Simulation summary

Ta2N (space group P-31m), interstitial P, P takes a site of N and pushes that atom out, under 1 bar each of PH3 and H2, if no compound forms | r2SCAN+rVV10 on rescaled r2SCAN geometries (remark: not checked against measurements; the lowest interstitial has a host atom off its site, which may take a high barrier to reach; in the undisturbed crystal it would dissolve less, bind to vacancies more strongly and perhaps move faster) | log₁₀ solubility of P (P/host atomic ratio) at 100 °C: -28.2 | log₁₀ solubility of P (P/host atomic ratio) at 400 °C: -15.4 | log₁₀ solubility of P (P/host atomic ratio) at 800 °C: -9.4